Simulation summary

| compound | space group | system | theory | remark | result |
|---|---|---|---|---|---|
| orthorhombic B₂NP | No. 38 | at 1 GPa | HSE06@PBE | doubtful: the k-points may have missed a band edge, or a crossing of bands | theoretical bandgap energy 1.76 eV |
| kalsilite (KAlSiO₄) | No. 173 | +2% biaxial strain in the (0001) plane | DFT (PBEsol) | doubtful | wavenumber of the lowest-lying optical phonon at the Brillouin zone centre (negative if imaginary) 47.74 cm-1 |
| orthorhombic Ba₂Mn₂Sb₃Bi | No. 71 | -1.5% biaxial strain in the (001) plane | DFT (PBE) | - | a-axis lattice constant 4.421 Å; cell parameter along the b axis 4.492 Å; c 24.80 Å; density ρ 6.464 g cm⁻³; mean nearest-neighbour (NN) spacing 3.055 Å; shortest bond length from Sb to its first coordination sphere 2.730 Å |
| trigonal ordered InTe₀.₅Se₀.₅ | No. 156 | - | DFT (r2SCAN) | - | hole eff. mass (directional harmonic avg.) 0.178 m_0 |